Within r2SCAN+rVV10, an unsupported 8-cation-layer Hf0.5Zr0.5O2 (111) slab cleaved from the monoclinic P21/c phase (cations ordered in alternating Hf and Zr planes, 4 H2O per surface, in-plane cell area 49 Å²) (remark: not checked against measurements; sensitive to the arrangement of H) is found to have a layer-averaged bond length for cation layer 1 (layer 1 at the face with the higher vacuum level) of 2.136 Å, a layer-averaged bond length for cation layer 2 (layer 1 at the face with the higher vacuum level) of 2.132 Å, a layer-averaged bond length for cation layer 3 (layer 1 at the face with the higher vacuum level) of 2.134 Å, a layer-averaged bond length for cation layer 4 (layer 1 at the face with the higher vacuum level) of 2.134 Å, a layer-averaged bond length for cation layer 5 (layer 1 at the face with the higher vacuum level) of 2.134 Å and a layer-averaged bond length for cation layer 6 (layer 1 at the face with the higher vacuum level) of 2.133 Å.